Task: estimate the vdW-DF2 result for PhSH adsorbed on TiN(111), with a full layer of O in the places of the next N (coverage 1.08 per nm², intact) (remark: the slab relaxes otherwise than in r2SCAN+rVV10; an idealized termination).
Answer: minimum S-Ti distance between adsorbate S and surface Ti 2.58 Å